Formula; System; Method; Remark; Quadrupole coupling C_Q of ⁷¹Ga [MHz]; Field-gradient asymmetry η
InGaZnO4 (amorphous, low density, 5.24 g/cm³); "Ga atom (bonded to 4 O; 2.91 Å from the defect) at an O vacancy holding one H (charge -1; as H on metal; the missing O was bonded to 2 Ga and 1 Zn; nearest metals Zn at 1.5 Å, Ga at 1.7 Å, Ga at 2.1 Å, In at 3.3 Å and In at 3.8 Å)"; r²SCAN; "such values missed their lab check; a learned potential made the glass; metals trap two of the electrons, and in HSE06 such forms are almost never as stable as charge +1"; -17.1; 0.64